With r²SCAN+rVV10//rev-vdW-DF2, we obtain for BH3 on the (111) surface of rhodium (remark: the same calculation in rev-vdW-DF2 missed its lab check on binding energies; the slab's lower magnetic state isn't used) a harmonic ΔG_ads at 200 °C, 10 Pa of -1.90 eV, a harmonic ΔG_ads at 300 °C, 10 Pa of -1.65 eV and a harmonic ΔG_ads at 400 °C, 10 Pa of -1.41 eV.
With optB88-vdW//rev-vdW-DF2, we obtain for adsorbed cyclo-CH2CH2CH2CH2CH2 on the (111) surface of copper (remark: the same calculation in rev-vdW-DF2 missed its lab check on binding energies) a harmonic ΔG_ads at 200 °C, 10 Pa of 0.57 eV, a harmonic ΔG_ads at 300 °C, 10 Pa of 0.79 eV and a harmonic ΔG_ads at 400 °C, 10 Pa of 1.02 eV.
Calculations on (CH3)2NNH2 adsorbed on Ru(0001) with optB88-vdW//rev-vdW-DF2 (remark: the same calculation in rev-vdW-DF2 missed its lab check on binding energies) yield a harmonic ΔG_ads at 200 °C, 10 Pa of -0.43 eV, a harmonic ΔG_ads at 300 °C, 10 Pa of -0.15 eV and a harmonic ΔG_ads at 400 °C, 10 Pa of 0.12 eV.
With r²SCAN+rVV10//rev-vdW-DF2, we obtain for NiCp2 adsorbed on Ni-terminated δ-Ni2Si(100) (axes b < a < c) (remark: the same calculation in rev-vdW-DF2 missed its lab check on binding energies) a harmonic ΔG_ads at 200 °C, 10 Pa of -0.22 eV, a harmonic ΔG_ads at 300 °C, 10 Pa of 0.06 eV and a harmonic ΔG_ads at 400 °C, 10 Pa of 0.34 eV.
With RPBE//rev-vdW-DF2, we obtain for SiCl2 adsorbed on Si-terminated ZrSi2(021) (axes c < a < b) (remark: the same calculation in rev-vdW-DF2 missed its lab check on binding energies) a harmonic ΔG_ads at 200 °C, 10 Pa of -0.38 eV, a harmonic ΔG_ads at 300 °C, 10 Pa of -0.12 eV and a harmonic ΔG_ads at 400 °C, 10 Pa of 0.13 eV.
Calculations on PtF4 adsorbed on Si-terminated PtSi(011) (axes b < a < c) with RPBE//rev-vdW-DF2 (remark: the same calculation in rev-vdW-DF2 missed its lab check on binding energies) yield a harmonic ΔG_ads at 200 °C, 10 Pa of -3.17 eV, a harmonic ΔG_ads at 300 °C, 10 Pa of -2.91 eV and a harmonic ΔG_ads at 400 °C, 10 Pa of -2.65 eV.
With r²SCAN+rVV10//rev-vdW-DF2, we obtain for cyclo[CH(SiI3)CHCHCHCH] adsorbate on the Si-terminated (112) facet of tetragonal MoSi2 (remark: the same calculation in rev-vdW-DF2 missed its lab check on binding energies) a harmonic ΔG_ads at 200 °C, 10 Pa of -0.64 eV, a harmonic ΔG_ads at 300 °C, 10 Pa of -0.31 eV and a harmonic ΔG_ads at 400 °C, 10 Pa of 0.01 eV.
With optB88-vdW//rev-vdW-DF2, we obtain for the C(CHCH3)CHCHCHCH ring adsorbed on Ni/Si-terminated NiSi(111) (remark: the same calculation in rev-vdW-DF2 missed its lab check on binding energies) a harmonic ΔG_ads at 200 °C, 10 Pa of -0.88 eV, a harmonic ΔG_ads at 300 °C, 10 Pa of -0.59 eV and a harmonic ΔG_ads at 400 °C, 10 Pa of -0.29 eV.
Calculations on H2(ads) on Al-terminated CuAl2(001), θ phase with optB88-vdW//rev-vdW-DF2 (remark: the same calculation in rev-vdW-DF2 missed its lab check on binding energies) yield a harmonic ΔG_ads at 200 °C, 10 Pa of 0.61 eV, a harmonic ΔG_ads at 300 °C, 10 Pa of 0.73 eV and a harmonic ΔG_ads at 400 °C, 10 Pa of 0.86 eV.
Calculations on CH3NCCH2* on Al-terminated RuAl(100) with r²SCAN+rVV10//rev-vdW-DF2 (remark: the same calculation in rev-vdW-DF2 missed its lab check on binding energies) yield a harmonic ΔG_ads at 200 °C, 10 Pa of -1.02 eV, a harmonic ΔG_ads at 300 °C, 10 Pa of -0.73 eV and a harmonic ΔG_ads at 400 °C, 10 Pa of -0.43 eV.
Calculations on SiClI3* on Si-terminated NiSi2(111) with rev-vdW-DF2 (remark: this method missed its lab check on binding energies) yield a harmonic ΔG_ads at 200 °C, 10 Pa of 0.65 eV, a harmonic ΔG_ads at 300 °C, 10 Pa of 0.92 eV and a harmonic ΔG_ads at 400 °C, 10 Pa of 1.19 eV.
Calculations on NH3 adsorbed on Mo(111) with RPBE//rev-vdW-DF2 (remark: the same calculation in rev-vdW-DF2 missed its lab check on binding energies) yield a harmonic ΔG_ads at 200 °C, 10 Pa of 0.41 eV, a harmonic ΔG_ads at 300 °C, 10 Pa of 0.62 eV and a harmonic ΔG_ads at 400 °C, 10 Pa of 0.83 eV.